Simulation summary

formula  space group  system  functional  remark  result  observed
yttrium iron carbide YFeC2  P4/nmm  -  GGA-PBEsol  without LO-TO splitting  highest Γ-point phonon frequency 1073 cm-1  -
TiAu2 intermetallic  I4/mmm  +3.6% shear strain between [100] and [001]  r²SCAN  -  density of states within about 0.2 eV of the Fermi energy 0.456 states/eV per atom; mean Fermi speed 3.360 10⁵ m/s; DOS spin polarization near EF 44.10 %; maximum local spin moment 0.404 Bohr magnetons; total energy per atom referenced to zero strain 5.070 meV atom⁻¹; shear stress τ 2.643 GPa  -
MoCo4Pt  F-43m  -  GGA-PBEsol  -  compression modulus 261 GPa  -
VS2H  R3m  +3% uniaxial strain along [1-100], other dimensions held  GW (G0W0 from HSE06)  -  calculated minimum direct band gap 2.770 eV  -
AuIn4 intermetallic  I4_1/a  -  MACE-MPA-0 (machine-learned potential)  without LO-TO splitting  highest Γ-point phonon frequency 120 cm-1  -
CrRh2Se4  C2/m  spins parallel  GGA-PBEsol  -  maximum local spin moment 2.564 Bohr magnetons; density of states within about 0.4 eV of the Fermi energy 0.595 states/eV per atom; DOS spin polarization near EF 6.89 %  -
CH3Cl3Sn  Pnma  +1.2% shear strain between [001] and [010]  PET-MAD-S 1.6+D3(BJ) (machine-learned potential)  -  total energy per atom referenced to zero strain 0.013 meV atom⁻¹; shear stress τ 0.038 GPa  -
barium cadmium oxide Ba3CdO4  Cmmm  -  GGA-PBEsol  without LO-TO splitting  highest Γ-point phonon frequency 440 cm-1  -
PbTaNO2  P4/mmm  -  rSCAN  -  atomic volume 13.3 Å3/atom  -
LuPdAl  Pnma  +3% uniaxial strain along [001]  r²SCAN  -  atomic volume 19.0 Å3/atom  -
C4H9Cl2F3O3PTeSb  P2_1/c  -  optB88-vdW  -  average electron effective mass 1.34 m0  -
PdNi6Au2In3 intermetallic  P3m1  -  MACE-MPA-0 (machine-learned potential)  -  formation energy 0.01 eV per atom  -
beryllium magnesium sulfide BeMg3S4  I-42m  -  PET-OMAD-S (machine-learned potential)  -  compression modulus 63 GPa  -
tetragonal perovskite KNbO3  -  +2% biaxial strain in the (110) plane, other dimensions held  GGA-PBEsol  -  total energy per atom referenced to zero strain 8.859 meV atom⁻¹; average in-plane stress (tensile positive) 5.604 GPa  -
Hf8NiPd intermetallic  P4/mmm  +2% uniaxial strain along [110]  GGA-PBEsol  -  density of states within about 0.2 eV of the Fermi energy 1.024 states/eV per atom; total energy per atom referenced to zero strain 2.531 meV atom⁻¹; applied uniaxial stress (σ > 0 for tension) 1.988 GPa  -
Ag2HfSeO6  Fm-3m  -  r²SCANh  -  calculated minimum direct band gap 2.921 eV  -
Ba2CN2Cl2  C2/m  -  r²SCAN  -  formation energy -1.86 eV per atom  -
Sc4PtAg2Ga intermetallic  R-3m  -  r²SCAN  -  elastic constant C33 180.9 GPa; elastic constant C44 37.12 GPa; Hill-averaged Poisson ratio 0.331; polycrystalline longitudinal sound velocity 4.611 km/s; polycrystalline shear wave velocity 2.318 km/s; ΘD (elastic) 290.1 K  -
LaCoPb6 intermetallic  P4/mmm  -  BEEF-vdW  -  density of states within about 0.2 eV of the Fermi energy 0.854 states/eV per atom  -
15R-SiC  R3m  +1.6% uniaxial strain along [1-100]  OFR2  -  average electron effective mass 0.35 m0  unstrained SiC (15R, R3m): electron mass 1 m_e
MgAg5Zn2 intermetallic  I4/mmm  -  PET-OMAD-S (machine-learned potential)  -  lowest optical-branch frequency at the BZ center (negative for an imaginary mode) -35.34 cm-1  -
Sc2CoIn intermetallic  P4/mmm  -  GGA-PBEsol  -  atomic volume 18.2 Å3/atom  -
Al5N2P2Sb  R3m  -  SevenNet-0 (machine-learned potential)  -  elastic constant C44 26.52 GPa; Hill-averaged Poisson ratio 0.356; polycrystalline longitudinal sound velocity 5.755 km/s; polycrystalline shear wave velocity 2.722 km/s; ΘD (elastic) 352.1 K  -
C2H8ClNOGe  P-1  -  rVV10  -  average electron effective mass 1.14 m0  -